{"compound": "gas-phase reaction GeH2(NCMe) → GeH2 + MeCN", "system": "NCMe: acetonitrile", "method": "ωB97M-V//PBE0-D3(BJ)", "remark": "not checked against measurements", "Gibbs energy of reaction at 500 K and 1 bar [kJ/mol]": 0.0, "Gibbs energy of reaction at 700 K and 1 bar [kJ/mol]": -26}
{"compound": "Ni(111) (one adatom)", "system": "reaction Ni* + HCOOH(g) → Ni(HCOO)* + 0.5 H2(g) at the added Ni atom (originally bonded to 3 Ni), 1.30 nm² surface cell", "method": "rev-vdW-DF2//r2SCAN+rVV10", "remark": "not checked against measurements", "reaction energy of the ligand's uptake [eV]": -1.27}